Simulation summary

Formula  Case  Functional  Remark  O 1s binding energy shift in the initial-state approximation, relative to the O mean in the pristine film [eV]  O 1s binding energy shift in the initial-state approximation, relative to the same atom without the defect [eV]
amorphous form of InGaZnO$_{4}$  O atom (bonded to 1 In, 1 Ga and 1 Zn; 2.50 Å from the defect) at an O vacancy holding two H (charge +2; as one H on metal and a hydroxyl; the missing O was bonded to 1 In, 1 Ga and 1 Zn; nearest metals Zn at 1.9 Å, Ga at 2.0 Å, In at 2.5 Å, Ga at 2.7 Å and Ga at 3.1 Å)  r2SCAN  not checked against measurements; a learned potential made the glass; without the cell's charged background, about 0.2 eV higher per unit of positive charge; with the core hole its sign may differ  -0.14  -0.01